compound  space group  functional  result
HgSiTe₃  C2/m  r2SCAN+rVV10  electric field gradient Vzz at Hg 14.4 ×10²¹ V/m²; Hg-site field-gradient asymmetry parameter 0.16; unsigned quadrupole coupling constant (QCC) of Hg 135 MHz; position of the highest-frequency peak in the mercury NQR spectrum 67.8 MHz; electric field gradient Vzz at Si -0.53 ×10²¹ V/m²; Si-site field-gradient asymmetry parameter 0.26
As₄Fe  C2/m  HSE06+SOC  S (undoped, highest-σ direction, 300 K) 232 uV/K; S (undoped, highest-σ direction, 600 K) 61 uV/K; S (undoped, highest-σ direction, 900 K) 19 uV/K; intrinsic thermopower along the second most conductive direction at 300 K -548 uV/K; intrinsic thermopower along the second most conductive direction at 600 K -518 uV/K; intrinsic thermopower along the second most conductive direction at 900 K -326 uV/K